reaction Rh(Me-amd)(CO)2* → Rh(Me-amd)(CO)* + CO* on Rh(111) precovered with 5.1 C2H5 per nm², 1.57 nm² cell, Me-amd: N,N'-dimethylacetamidinate / harmonic transition-state theory on RPBE//rev-vdW-DF2 (remark: a ligand is bound by another atom than usual; may be too fast, as any rise to the separated fragments isn't counted; the reactant is unbound in this method, so this means little) / log10 of the forward rate constant in s⁻¹ at 200 °C 13.0 / log10 of the forward rate constant in s⁻¹ at 300 °C 13.1 / log10 of the forward rate constant in s⁻¹ at 400 °C 13.1